Relaxed structures from a DFT study of Nb on Si's site at the 30° Shockley partial in Si (Fd-3m)

They can include metastable forms and reference structures, such as a clean host or a free molecule. Learned potentials proposed many of the starting structures, and made any amorphous part.

The defect in the dipole's cell (NbSi575, net moment 1 μB), relaxed in r2SCAN:
576
Lattice="20.5541 -18.8822 0.9265 19.5229 18.8822 -0.7957 0 0 15.3992" pbc="T T T"
Si 11.99 9.028 -0.315
Si 27.568 9.821 -0.264
Si 25.386 6.669 -0.167
Si 25.363 9.018 -0.183
Si 14.23 9.808 -0.203
Si 14.253 12.176 -0.188
Si 16.552 3.531 -0.079
Si 23.235 3.528 -0.058
Si 16.5 5.887 -0.148
Si 23.176 5.88 -0.118
Si 18.725 6.666 -0.119
Si 18.706 9.022 -0.139
Si 20.929 9.805 -0.134
Si 20.938 12.162 -0.109
Si 16.497 12.947 -0.122
Si 23.157 12.948 -0.134
Si 16.556 15.307 -0.057
Si 23.192 15.305 -0.071
Si 21.026 2.74 -0.036
Si 18.797 16.103 -0.025
Si 12.38 -0.411 0.143
Si 18.927 -0.396 0.092
Si 25.759 -0.366 0.103
Si 14.552 0.388 0.074
Si 21.136 0.386 0.081
Si 28.028 0.428 0.116
Si 19.055 -2.749 0.187
Si 12.423 -2.779 0.267
Si 25.793 -2.722 0.28
Si 28.086 -6.662 0.412
Si 10.288 -6.035 0.433
Si 10.284 -3.726 0.435
Si 30.315 -5.841 0.512
Si 30.318 -3.453 0.467
Si 8.049 -6.729 0.555
Si 5.875 -2.772 0.667
Si 32.598 -2.761 0.746
Si 5.948 -0.392 0.844
Si 3.782 0.409 0.934
Si 32.66 -0.415 1.021
Si 39.535 -0.41 1.064
Si 37.339 0.4 1.094
Si 4.06 2.763 1.158
Si 6.33 3.529 1.241
Si 6.374 5.893 1.319
Si 30.84 2.909 1.434
Si 33.081 3.6 1.398
Si 33.136 5.946 1.467
Si 8.624 6.646 1.52
Si 28.706 6.704 1.613
Si 28.692 9.046 1.635
Si 10.873 9.839 1.583
Si 9.184 -0.624 1.716
Si 10.949 2.693 1.681
Si 13.135 5.878 1.683
Si 26.509 5.888 1.746
Si 15.355 9.028 1.735
Si 13.174 3.515 1.765
Si 26.564 3.534 1.806
Si 19.844 5.879 1.814
Si 15.366 6.666 1.76
Si 22.062 6.662 1.805
Si 22.038 9.015 1.787
Si 17.588 9.807 1.782
Si 24.253 9.798 1.751
Si 24.253 12.147 1.772
Si 17.604 12.167 1.806
Si 19.834 12.951 1.824
Si 17.683 2.742 1.868
Si 24.363 2.741 1.866
Si 19.901 3.525 1.876
Si 19.884 15.309 1.892
Si 22.11 16.105 1.877
Si 15.602 -0.4 2.046
Si 22.299 -0.399 1.994
Si 11.245 0.367 2.039
Si 17.809 0.39 2.011
Si 24.513 0.388 1.968
Si 17.955 -16.112 2.078
Si 20.184 -15.317 2.07
Si 20.239 -12.958 2.145
Si 20.188 -3.532 2.119
Si 15.729 -2.754 2.131
Si 22.407 -2.751 2.129
Si 29.278 -0.209 2.14
Si 15.821 -12.152 2.189
Si 22.47 -12.172 2.165
Si 15.823 -9.803 2.222
Si 22.493 -9.81 2.197
Si 18.039 -9.022 2.188
Si 24.728 -9.025 2.247
Si 18.02 -6.669 2.179
Si 24.73 -6.656 2.23
Si 13.572 -5.905 2.241
Si 20.238 -5.887 2.172
Si 13.53 -3.552 2.193
Si 26.965 -3.473 2.236
Si 11.388 -9.066 2.344
Si 26.966 -5.852 2.31
Si 9.169 -2.884 2.326
Si 29.198 -2.602 2.337
Si 29.198 -9.854 2.406
Si 11.376 -6.727 2.368
Si 31.439 -6.66 2.47
Si 6.941 -5.956 2.496
Si 6.96 -3.617 2.542
Si 33.686 -5.897 2.648
Si 33.721 -3.524 2.707
Si 7.252 0.366 2.693
Si 35.991 -2.791 2.799
Nb 31.571 0.977 2.763
Si 2.711 -0.408 2.852
Si 0.519 0.399 2.9
Si 36.218 -0.431 2.99
Si 34.057 0.419 3.116
Si 7.475 2.706 3.149
Si 34.168 2.804 3.316
Si 32.029 6.706 3.414
Si 9.746 3.432 3.537
Si 29.814 3.614 3.489
Si 9.751 5.823 3.479
Si 29.811 5.951 3.525
Si 11.99 9.028 3.535
Si 11.987 6.647 3.581
Si 14.227 9.816 3.645
Si 27.581 9.811 3.579
Si 14.319 2.735 3.731
Si 27.655 2.739 3.741
Si 16.495 5.882 3.701
Si 23.184 5.879 3.727
Si 18.722 6.663 3.73
Si 25.395 6.671 3.676
Si 18.706 9.021 3.709
Si 25.369 9.021 3.664
Si 20.93 9.806 3.714
Si 14.244 12.188 3.662
Si 20.944 12.163 3.737
Si 23.166 12.95 3.712
Si 16.488 12.954 3.731
Si 21.032 2.739 3.809
Si 16.546 3.524 3.771
Si 23.24 3.525 3.784
Si 16.539 15.314 3.804
Si 23.213 15.308 3.773
Si 18.779 16.105 3.827
Si 18.965 -0.397 3.927
Si 25.571 -0.394 3.937
Si 21.172 0.387 3.91
Si 27.77 0.375 3.87
Si 21.27 -16.115 3.987
Si 16.873 -15.302 4.025
Si 23.513 -15.321 4.015
Si 19.062 -2.75 4.032
Si 12.229 -0.429 4.048
Si 14.443 0.385 3.952
Si 23.573 -12.962 4.092
Si 16.91 -12.947 4.1
Si 19.134 -12.169 4.079
Si 19.145 -9.812 4.111
Si 21.37 -9.031 4.118
Si 21.354 -6.674 4.105
Si 16.904 -5.893 4.105
Si 23.581 -5.895 4.137
Si 16.853 -3.54 4.055
Si 23.538 -3.539 4.074
Si 12.417 -2.775 4.123
Si 25.759 -2.744 4.116
Si 25.816 -12.187 4.16
Si 12.506 -9.841 4.238
Si 25.843 -9.819 4.185
Si 14.711 -9.033 4.159
Si 14.693 -6.682 4.154
Si 28.082 -9.039 4.303
Si 28.092 -6.659 4.26
Si 10.245 -5.915 4.289
Si 10.226 -3.554 4.297
Si 30.335 -3.453 4.303
Si 8.046 -6.725 4.403
Si 30.329 -5.841 4.365
Si 5.916 -2.792 4.508
Si 6.128 -0.43 4.631
Si 32.615 -2.743 4.65
Si 3.919 0.392 4.736
Si 39.457 -0.406 4.927
Si 32.899 -0.414 5.029
Si 37.25 0.399 4.984
Si 4.079 2.755 4.996
Si 30.768 0.514 5.123
Si 6.343 3.52 5.074
Si 6.383 5.888 5.159
Si 33.108 3.617 5.28
Si 33.127 5.956 5.327
Si 30.911 2.836 5.411
Si 8.629 6.645 5.365
Si 10.874 9.839 5.435
Si 10.923 2.679 5.546
Si 13.126 5.867 5.535
Si 28.705 6.696 5.479
Si 28.691 9.04 5.487
Si 13.16 3.499 5.619
Si 26.502 5.894 5.599
Si 15.361 6.66 5.608
Si 22.063 6.661 5.65
Si 15.353 9.024 5.58
Si 22.038 9.014 5.634
Si 17.587 9.803 5.629
Si 24.253 9.796 5.598
Si 24.25 12.144 5.625
Si 17.688 2.742 5.713
Si 24.345 2.741 5.722
Si 19.904 3.524 5.721
Si 26.541 3.543 5.651
Si 19.847 5.879 5.66
Si 17.607 12.163 5.65
Si 19.837 12.951 5.668
Si 19.89 15.309 5.732
Si 22.118 16.107 5.715
Si 17.834 0.39 5.831
Si 24.458 0.389 5.85
Si 17.934 -16.116 5.937
Si 20.169 -15.321 5.922
Si 15.637 -0.401 5.851
Si 22.259 -0.402 5.867
Si 28.816 -0.432 5.873
Si 20.228 -12.963 5.997
Si 15.819 -12.157 6.046
Si 22.459 -12.178 6.017
Si 22.481 -9.819 6.047
Si 18.036 -9.026 6.042
Si 18.015 -6.673 6.033
Si 20.233 -5.891 6.025
Si 13.536 -3.557 6.04
Si 20.181 -3.536 5.971
Si 15.734 -2.755 5.972
Si 22.399 -2.755 5.98
Si 11.094 0.348 5.989
Si 15.82 -9.808 6.076
Si 24.715 -9.042 6.098
Si 24.705 -6.682 6.079
Si 13.576 -5.91 6.082
Si 26.896 -3.539 6.082
Si 11.387 -9.071 6.167
Si 11.379 -6.733 6.168
Si 26.937 -5.9 6.158
Si 29.131 -2.748 6.175
Si 29.2 -9.854 6.254
Si 31.443 -6.661 6.326
Si 6.936 -5.959 6.348
Si 9.144 -2.873 6.303
Si 6.943 -3.622 6.419
Si 33.688 -5.901 6.513
Si 33.731 -3.532 6.589
Si 2.76 -0.404 6.639
Si 7.093 0.395 6.643
Si 35.989 -2.767 6.666
Si 0.561 0.399 6.697
Si 36.135 -0.401 6.91
Si 9.143 -0.621 6.957
Si 33.932 0.436 7.016
Si 7.447 2.724 7.018
Si 34.158 2.793 7.171
Si 9.744 5.829 7.332
Si 32.02 6.723 7.273
Si 9.732 3.441 7.392
Si 29.822 3.572 7.389
Si 29.815 5.924 7.388
Si 11.984 6.646 7.431
Si 11.992 9.025 7.384
Si 27.569 9.816 7.42
Si 16.501 5.884 7.548
Si 25.384 6.67 7.527
Si 25.362 9.018 7.514
Si 14.232 9.806 7.494
Si 14.258 12.173 7.51
Si 14.333 2.734 7.577
Si 27.642 2.764 7.581
Si 16.553 3.528 7.618
Si 23.227 3.528 7.638
Si 23.174 5.88 7.578
Si 18.726 6.664 7.578
Si 18.707 9.021 7.557
Si 20.93 9.805 7.562
Si 20.938 12.162 7.586
Si 23.157 12.948 7.562
Si 16.5 12.95 7.576
Si 16.559 15.31 7.645
Si 23.192 15.305 7.625
Si 21.02 2.738 7.662
Si 18.8 16.104 7.672
Si 21.279 -16.117 7.826
Si 12.383 -0.412 7.843
Si 18.923 -0.398 7.79
Si 25.575 -0.404 7.791
Si 14.557 0.387 7.773
Si 21.128 0.385 7.775
Si 27.76 0.415 7.767
Si 16.86 -15.314 7.89
Si 23.522 -15.325 7.853
Si 23.576 -12.966 7.935
Si 19.129 -12.173 7.932
Si 16.844 -3.536 7.907
Si 23.526 -3.542 7.927
Si 19.054 -2.751 7.885
Si 16.907 -12.957 7.957
Si 25.82 -12.197 8.005
Si 19.143 -9.816 7.962
Si 25.842 -9.828 8.033
Si 14.706 -9.031 8.012
Si 21.367 -9.034 7.969
Si 14.683 -6.681 8.007
Si 21.352 -6.677 7.957
Si 16.895 -5.891 7.957
Si 23.577 -5.899 7.988
Si 12.424 -2.779 7.965
Si 25.75 -2.755 7.974
Si 12.49 -9.814 8.092
Si 28.083 -6.667 8.113
Si 10.288 -6.035 8.13
Si 10.285 -3.727 8.133
Si 28.081 -9.047 8.154
Si 8.049 -6.731 8.245
Si 30.321 -5.849 8.217
Si 30.322 -3.461 8.171
Si 5.875 -2.771 8.361
Si 32.594 -2.718 8.512
Si 5.947 -0.39 8.535
Si 3.781 0.41 8.623
Si 39.547 -0.41 8.749
Si 37.357 0.397 8.792
Si 4.059 2.763 8.854
Si 6.329 3.528 8.939
Si 32.809 -0.372 8.953
Si 6.374 5.893 9.018
Si 33.107 3.614 9.132
Si 33.13 5.952 9.175
Si 8.624 6.644 9.22
Si 30.9 2.872 9.334
Si 28.689 6.733 9.308
Si 28.683 9.068 9.327
Si 10.875 9.834 9.283
Si 9.182 -0.624 9.413
Si 10.949 2.693 9.38
Si 13.136 5.876 9.382
Si 26.499 5.901 9.448
Si 15.359 9.021 9.43
Si 24.252 9.8 9.448
Si 13.174 3.513 9.464
Si 26.54 3.548 9.51
Si 19.844 5.879 9.513
Si 15.369 6.661 9.457
Si 22.061 6.663 9.503
Si 22.037 9.016 9.485
Si 17.591 9.804 9.479
Si 24.252 12.149 9.47
Si 17.609 12.163 9.502
Si 19.838 12.95 9.521
Si 17.682 2.742 9.568
Si 24.343 2.745 9.569
Si 19.899 3.524 9.576
Si 19.89 15.307 9.588
Si 22.114 16.105 9.574
Si 15.606 -0.399 9.748
Si 22.259 -0.402 9.709
Si 28.819 -0.383 9.721
Si 11.244 0.366 9.737
Si 17.815 0.39 9.716
Si 24.454 0.391 9.695
Si 17.964 -16.117 9.783
Si 20.188 -15.319 9.769
Si 20.238 -12.962 9.845
Si 20.179 -3.536 9.821
Si 15.73 -2.753 9.831
Si 22.395 -2.755 9.834
Si 15.819 -12.155 9.898
Si 22.468 -12.179 9.864
Si 15.821 -9.806 9.925
Si 22.485 -9.82 9.897
Si 18.037 -9.025 9.89
Si 24.717 -9.042 9.947
Si 18.016 -6.672 9.88
Si 24.707 -6.68 9.929
Si 13.572 -5.903 9.941
Si 20.233 -5.891 9.874
Si 13.531 -3.55 9.892
Si 26.898 -3.531 9.938
Si 11.385 -9.059 10.046
Si 26.938 -5.894 10.011
Si 9.168 -2.883 10.023
Si 29.123 -2.713 10.027
Si 30.887 0.614 9.963
Si 29.199 -9.856 10.107
Si 11.376 -6.722 10.068
Si 31.449 -6.667 10.172
Si 6.939 -5.953 10.187
Si 6.958 -3.615 10.236
Si 33.699 -5.91 10.351
Si 33.745 -3.544 10.415
Si 7.247 0.364 10.39
Si 36.013 -2.777 10.501
Si 2.722 -0.408 10.544
Si 0.535 0.399 10.589
Si 36.292 -0.422 10.708
Si 34.13 0.384 10.789
Si 7.473 2.704 10.848
Si 34.2 2.763 10.997
Si 32.027 6.722 11.119
Si 9.745 3.43 11.236
Si 29.786 3.726 11.216
Si 9.751 5.821 11.179
Si 29.786 6.036 11.233
Si 11.991 9.024 11.235
Si 11.987 6.644 11.28
Si 14.233 9.801 11.341
Si 27.571 9.833 11.271
Si 14.32 2.735 11.432
Si 27.654 2.771 11.432
Si 16.496 5.882 11.402
Si 23.179 5.883 11.43
Si 18.722 6.663 11.43
Si 25.388 6.677 11.38
Si 18.707 9.021 11.409
Si 25.365 9.028 11.365
Si 20.931 9.806 11.414
Si 14.257 12.166 11.356
Si 20.944 12.163 11.437
Si 16.497 12.946 11.428
Si 23.167 12.95 11.412
Si 21.027 2.741 11.513
Si 16.546 3.524 11.472
Si 23.232 3.529 11.49
Si 16.554 15.305 11.496
Si 23.214 15.308 11.474
Si 18.792 16.103 11.525
Si 18.966 -0.394 11.64
Si 21.173 0.389 11.637
Si 27.713 0.407 11.623
Si 21.276 -16.116 11.685
Si 16.882 -15.313 11.73
Si 23.517 -15.321 11.715
Si 19.063 -2.748 11.738
Si 12.228 -0.427 11.747
Si 25.539 -0.395 11.656
Si 14.443 0.386 11.653
Si 16.917 -12.956 11.802
Si 23.575 -12.962 11.792
Si 19.137 -12.17 11.779
Si 19.146 -9.813 11.811
Si 21.37 -9.031 11.819
Si 21.353 -6.674 11.807
Si 16.906 -5.889 11.807
Si 23.578 -5.896 11.84
Si 16.854 -3.537 11.757
Si 23.53 -3.539 11.78
Si 12.417 -2.773 11.822
Si 25.75 -2.745 11.829
Si 25.817 -12.188 11.86
Si 12.509 -9.829 11.94
Si 25.843 -9.82 11.885
Si 14.714 -9.024 11.86
Si 14.695 -6.676 11.854
Si 28.083 -9.041 12.004
Si 28.092 -6.661 11.961
Si 10.243 -5.91 11.989
Si 10.225 -3.55 11.997
Si 30.344 -3.455 12.006
Si 8.04 -6.709 12.098
Si 30.331 -5.844 12.058
Si 5.917 -2.794 12.208
Si 32.633 -2.74 12.334
Si 6.126 -0.431 12.332
Si 3.917 0.391 12.439
Si 30.948 0.609 12.427
Si 39.509 -0.411 12.63
Si 33.007 -0.408 12.686
Si 37.326 0.396 12.678
Si 4.08 2.755 12.697
Si 6.343 3.519 12.774
Si 33.141 3.614 12.946
Si 6.383 5.887 12.86
Si 30.939 2.877 13.031
Si 33.144 5.953 13.016
Si 8.629 6.644 13.065
Si 10.873 9.839 13.132
Si 10.921 2.679 13.246
Si 13.126 5.867 13.236
Si 28.679 6.765 13.175
Si 28.678 9.09 13.186
Si 13.159 3.499 13.319
Si 26.499 5.901 13.301
Si 15.361 6.658 13.31
Si 15.354 9.022 13.283
Si 22.037 9.016 13.336
Si 17.588 9.802 13.33
Si 24.252 9.798 13.301
Si 24.249 12.146 13.327
Si 17.687 2.745 13.416
Si 24.347 2.743 13.422
Si 19.903 3.527 13.426
Si 26.539 3.545 13.356
Si 19.846 5.881 13.363
Si 22.062 6.663 13.354
Si 17.609 12.162 13.352
Si 19.839 12.95 13.37
Si 19.892 15.308 13.434
Si 22.12 16.106 13.418
Si 29.022 -0.335 13.478
Si 17.831 0.393 13.538
Si 17.957 -16.117 13.638
Si 20.183 -15.317 13.624
Si 15.634 -0.399 13.553
Si 22.292 -0.395 13.592
Si 24.505 0.394 13.599
Si 20.237 -12.959 13.696
Si 22.466 -12.171 13.717
Si 15.828 -12.149 13.74
Si 22.489 -9.811 13.747
Si 18.042 -9.02 13.741
Si 18.02 -6.667 13.735
Si 20.238 -5.885 13.727
Si 13.536 -3.552 13.74
Si 20.188 -3.53 13.675
Si 15.734 -2.752 13.673
Si 22.407 -2.749 13.69
Si 11.091 0.348 13.688
Si 15.826 -9.801 13.774
Si 24.722 -9.03 13.798
Si 24.72 -6.666 13.778
Si 13.577 -5.904 13.783
Si 26.929 -3.504 13.783
Si 11.387 -9.061 13.868
Si 11.38 -6.725 13.868
Si 26.954 -5.874 13.856
Si 29.165 -2.683 13.858
Si 29.2 -9.855 13.955
Si 31.443 -6.66 14.023
Si 9.143 -2.873 14.004
Si 6.935 -5.958 14.053
Si 6.942 -3.621 14.122
Si 33.698 -5.924 14.196
Si 33.746 -3.567 14.255
Si 7.089 0.393 14.346
Si 36.002 -2.781 14.352
Si 2.768 -0.405 14.352
Si 0.572 0.398 14.413
Si 36.203 -0.42 14.578
Si 9.14 -0.621 14.659
Si 34.016 0.397 14.677
Si 7.446 2.723 14.719
Si 34.166 2.763 14.851
Si 29.79 3.65 14.952
Si 9.744 5.828 15.033
Si 29.814 5.979 15.046
Si 32.034 6.726 14.96
Si 9.731 3.44 15.093
Si 11.983 6.648 15.131
Si 14.332 2.735 15.278
Si 27.665 2.752 15.267
Si 21.283 -16.116 15.53
Si 16.858 -15.315 15.579
Si 23.525 -15.324 15.557
Si 23.579 -12.964 15.636
Si 19.134 -12.169 15.629
Si 16.846 -3.534 15.607
Si 23.56 -3.519 15.629
Si 16.912 -12.957 15.651
Si 25.821 -12.194 15.705
Si 19.15 -9.811 15.661
Si 25.844 -9.824 15.733
Si 14.71 -9.025 15.708
Si 21.375 -9.024 15.669
Si 14.686 -6.676 15.705
Si 21.367 -6.665 15.657
Si 16.897 -5.887 15.657
Si 23.596 -5.879 15.689
Si 12.498 -9.811 15.788
Si 28.081 -9.043 15.853
